Q: What does r²SCAN give for InGa2N3 (Cc)?
A: The mean electron mass is 0.13 m_e.

Q: What does r²SCAN + SOC give for cementite (Fe₃C) (Pnma, #62)?
A: The magnetic anisotropy constant is 0.23 MJ/m³, the magnetic anisotropy energy is 0.019 meV per magnetic atom, the magnetic anisotropy field is 0.28 T, the magnetic hardness parameter is 0.26, the bound on the energy product is 404 kJ/m³ and the spin magnetisation is 2.11 T.
As measured, it has a magnetic anisotropy constant of 0.334 MJ/m³ (cementite, single crystal, 5 K, magnetocrystalline anisotropy energy, easy axis c, hard axis a) and a saturation magnetisation of 1.2 T (cementite, saturation induction, approximate).